First-principles data

DFT-r2SCAN run on BeZnS2 in No. 115, +1.5% [001] uniaxial strain finished: κl,avg (300 K) = 26.65 W m⁻¹ K⁻¹, κ_lat ⊥ c at room temperature = 29.92 W m⁻¹ K⁻¹, κL along the c axis at room temperature = 20.12 W m⁻¹ K⁻¹, mean κ_lat of the monoisotopic crystal at room temperature = 29.16 W m⁻¹ K⁻¹
DFT-PBEsol run on LaGa6Pd in No. 123 finished: phonon resistivity ρph perpendicular to c at room temperature = 18.03 uOhm cm, 300 K lattice-scattering resistivity along c = 40.33 uOhm cm, λ = 0.435, average distance an electron travels between collisions at room temperature = 8.436 nm
rVV10 run on SnPt3Te8 in No. 12 finished: bulk modulus K = 49 GPa
DFT-r2SCAN run on Ag2FeVS4 in No. 38 (remark: not the ground state) finished: ΔEf = -0.55 eV/atom
DFT-r2SCAN run on MgNi3S4 in No. 215, shear strain of +1.5% between the [001] and [110] directions finished: lowest Γ-point phonon frequency excluding acoustic modes (imaginary reported as negative) = 99.49 1/cm
DFT-HSE06 run on PbSc2GeO6 in No. 146 finished: calculated Eg^dir = 3.605 eV
DFT-PBEsol run on TaNbMn in Imma finished: lowest Γ-point phonon frequency excluding acoustic modes (imaginary reported as negative) = 76.10 1/cm
DFT-HSE06 run on Ba2Mg3Ge in No. 166 finished: average volume per atom = 30.1 A^3/atom
SevenNet-0 (machine-learned potential) run on IrGa2 in Fm-3m (remark: without LO-TO splitting) finished: highest optical phonon frequency at Γ = 165 1/cm
DFT-HSE06 run on Zr6CN5 in No. 162 finished: density of states within about 0.4 eV of the Fermi energy = 0.200 states/eV per atom
EAM (force field) run on Ag3Co in I4/mmm (remark: not the ground state) finished: average volume per atom = 15.6 A^3/atom
AM05 run on Ag4SnSb in No. 123, +1% (110) biaxial strain finished: calculated bandgap = 0.00 eV
DFT (LDA) run on MgZn3S2Se2 in No. 38 finished: ΔEf = -0.91 eV/atom
MACE-MPA-0 (machine-learned potential) run on ZrNi2 in Fd-3m finished: ΔEf = -0.41 eV/atom
DFT-r2SCAN run on Ni2Ge in No. 194, +0.5% (11-20) biaxial strain finished: calculated bandgap = 0.00 eV
r2SCAN+D3(BJ) run on Se in No. 148 finished: density = 4.788 g/cm3, average nearest-neighbor distance = 2.367 angstrom, a-axis length = 11.26 angstrom, lattice parameter c = 4.488 angstrom, shortest Se–X distance (X any atom) = 2.367 angstrom; vs expt.: density 4.71 g/cm³ (rhombohedral Se6 (cyclohexaselenium), 293 K, X-ray density, X-ray diffraction), a = 11.362, c = 4.429 Å (rhombohedral Se6 (cyclohexaselenium), 293 K, X-ray diffraction)